Calculated properties

Within PBE+D3(BJ), Se1 Te1 W1 (space group #187) (+0.75% biaxial strain in the (0001) plane) is found to have a volume of 22 Å³ per atom.